DFT results

Within rSCAN, a palladium-for-silver substitution (13-fold site) in Ca2ScAg3 (space group P4/mmm) (16.7% Pd substitution) (remark: doubtful: the k-mesh, or the interpolation on it, may be too coarse) is found to have a density of states within about 0.4 eV of the Fermi level of 0.631 states/eV per atom.
A neutral native molybdenum interstitial in V2ReMoS8 (space group Pmm2) (simulation box of 24 atoms) was studied in r2SCAN meta-GGA, where its density of states within about 0.4 eV of the Fermi level equals 0.256 states/eV per atom, its spin polarisation near the Fermi level equals 26.40 %, its net spin moment of the cell equals 4.017 μB and its largest spin moment on one atom equals 2.122 μB.
Within r2SCAN meta-GGA, the (010) surface plane of HfTiSiGe (space group P21/m) (d_slab = 5.5 Å) is found to have a calculated band gap of 0.00 eV.
Within N12, the (110) surface plane of B2 YbIr (d_slab = 11.6 Å) is found to have a work function of 3.25 eV.